Calculated properties

When Sn4PbSTe4 (R3m) is calculated with DFT-r2SCAN (remark: doubtful: it includes the strain energy of another functional's geometry), the formation energy is -0.3 eV/atom.
When Zr2CSn MAX phase (-1.5% biaxial strain in the (0001) plane) is calculated with DFT-PBEsol, the volume is 17 Å³/atom.